{"formula": "AlB4N4P", "sg": "Cm", "xc": "rev-vdW-DF2", "remark": "doubtful", "hole mass (harmonic mean over directions) [m_e]": 0.455}
{"formula": "ordered AlAs0.75P0.25", "sg": "P-43m", "xc": "PBE+D3(BJ)", "hole mass (harmonic mean over directions) [m_e]": 0.266, "shear modulus (Hill average) [GPa]": 43.25, "Young's modulus (Hill average) [GPa]": 109.0, "elastic constant C11 [GPa]": 114.7, "elastic constant C12 [GPa]": 56.51}
{"formula": "La2AlTaO7", "sg": "Cmmm", "xc": "PBE", "remark": "doubtful", "hole mass (harmonic mean over directions) [m_e]": 1.504}
{"formula": "Al3P2As", "sg": "P3m1", "xc": "PBEsol+D3(BJ)", "hole mass (harmonic mean over directions) [m_e]": 0.312, "shear modulus (Hill average) [GPa]": 43.35, "Young's modulus (Hill average) [GPa]": 111.4, "elastic constant C11 [GPa]": 152.9, "elastic constant C12 [GPa]": 57.45}
{"formula": "norsethite MgBaC2O6", "sg": "R-3c", "xc": "PBE", "hole mass (harmonic mean over directions) [m_e]": 4.418}
{"formula": "CsNa3S2", "sg": "C2/m", "xc": "PBEsol+D3(BJ)", "remark": "doubtful", "hole mass (harmonic mean over directions) [m_e]": 3.542}
{"formula": "PbSi5N8", "sg": "R-3m", "xc": "PBE", "remark": "doubtful", "hole mass (harmonic mean over directions) [m_e]": 1.006}
{"formula": "ordered InTe0.125Se0.125S0.75", "sg": "Cm", "case": "-1.5% (010) biaxial strain, out-of-plane dimension fixed", "xc": "r2SCAN", "hole mass (harmonic mean over directions) [m_e]": 0.799}
{"formula": "ordered Sc0.4In0.2Al0.2Ga0.2N", "sg": "Cm", "case": "+3% equibiaxial strain in (001)", "xc": "PBE", "hole mass (harmonic mean over directions) [m_e]": 0.754, "energy relative to the unstrained cell [meV/atom]": 21.04, "mean in-plane stress, positive in tension [GPa]": 9.637}
{"formula": "ordered W0.75Mo0.25Se2", "sg": "Pmm2", "case": "+4.5% (010) biaxial strain, out-of-plane dimension fixed", "xc": "PBE", "hole mass (harmonic mean over directions) [m_e]": 0.731}
{"formula": "HfGeSi2O8", "sg": "Pm", "case": "-1.5% equibiaxial strain in (010)", "xc": "PBE", "hole mass (harmonic mean over directions) [m_e]": 1.569}
{"formula": "TiSiC2", "sg": "P3m1", "xc": "optB88-vdW", "hole mass (harmonic mean over directions) [m_e]": 3.654}
{"formula": "GaB2N3", "sg": "Cmcm", "xc": "TPSS", "hole mass (harmonic mean over directions) [m_e]": 0.802}
{"formula": "ordered W0.5Mo0.5S2", "sg": "P-6m2", "case": "+3% equibiaxial strain in (0001)", "xc": "LDA+SOC", "hole mass (harmonic mean over directions) [m_e]": 0.573}
{"formula": "SnO (tin(II) oxide)", "case": "2D slab, -1.5% uniaxial strain along the shortest lattice vector", "xc": "r2SCAN", "hole mass (harmonic mean over directions) [m_e]": 4.039, "energy relative to the unstrained cell [meV/atom]": -0.033, "uniaxial stress, positive in tension [N/m]": -0.015}
{"formula": "ZrTi3O8", "sg": "P2/m", "case": "-3% biaxial strain in the (100) plane", "xc": "PBEsol", "hole mass (harmonic mean over directions) [m_e]": 4.195}
{"formula": "AgLa3GeS7", "sg": "P63", "case": "+1% equibiaxial strain in (0001)", "xc": "r2SCAN", "hole mass (harmonic mean over directions) [m_e]": 1.125, "energy relative to the unstrained cell [meV/atom]": 1.365, "mean in-plane stress, positive in tension [GPa]": 1.010}
{"formula": "PbTiBa2O6", "sg": "Amm2", "xc": "r2SCAN", "remark": "doubtful", "hole mass (harmonic mean over directions) [m_e]": 0.597}
{"formula": "titanium(IV) oxide(B)", "observed": "TiO2 (anatase, I41/amd): hole mass = 0.8 m_e", "xc": "GFN1-xTB (tight binding)", "remark": "doubtful", "hole mass (harmonic mean over directions) [m_e]": 3.055}
{"formula": "ordered Ba0.5Sr0.5HfO3", "sg": "P4/mmm", "xc": "RPBE", "remark": "doubtful", "hole mass (harmonic mean over directions) [m_e]": 1.271}
{"formula": "MgSO4 (anhydrous magnesium sulfate)", "sg": "Cmcm", "case": "-1.5% (001) biaxial strain, out-of-plane dimension fixed", "xc": "rev-vdW-DF2", "hole mass (harmonic mean over directions) [m_e]": 1.935}
{"formula": "AlBi2ScO6", "sg": "R3", "xc": "AM05", "remark": "doubtful", "hole mass (harmonic mean over directions) [m_e]": 1.880}
{"formula": "In2CuLiSe4", "sg": "I-4", "case": "-1.5% equibiaxial strain in (001)", "xc": "MS2", "hole mass (harmonic mean over directions) [m_e]": 0.302}
{"formula": "ordered GeS0.25Se0.25Te0.5", "sg": "Pm", "xc": "rev-vdW-DF2", "hole mass (harmonic mean over directions) [m_e]": 0.393}
{"formula": "ordered Sn2Ge0.5Si0.5O4", "sg": "P3m1", "xc": "PBEsol", "remark": "doubtful", "hole mass (harmonic mean over directions) [m_e]": 0.876}
{"formula": "Mg3ScGaO6", "sg": "R3m", "case": "+1.5% shear strain between [1-100] and [0001]", "xc": "r2SCAN", "hole mass (harmonic mean over directions) [m_e]": 1.299}
{"formula": "In2ScGa2AlN6", "sg": "Cm", "xc": "LDA", "hole mass (harmonic mean over directions) [m_e]": 1.145}
{"formula": "ZrAl2SrO6", "sg": "P4/mmm", "case": "4 GPa", "xc": "r2SCAN+D3(BJ)", "hole mass (harmonic mean over directions) [m_e]": 0.805}
{"formula": "CuBiSrO3", "sg": "Cmcm", "xc": "PBEsol", "hole mass (harmonic mean over directions) [m_e]": 1.295}
{"formula": "gamma-HMnO2", "sg": "P21/c", "xc": "MS2", "hole mass (harmonic mean over directions) [m_e]": 3.074, "largest spin moment on one atom [μB]": 3.546}
{"formula": "TaNb2AsO10", "sg": "P4mm", "xc": "PBE", "hole mass (harmonic mean over directions) [m_e]": 1.426}
{"formula": "ordered ScIn0.5Al0.5O3", "sg": "R3", "case": "-1% equibiaxial strain in (0001)", "xc": "LDA", "remark": "doubtful", "hole mass (harmonic mean over directions) [m_e]": 1.800}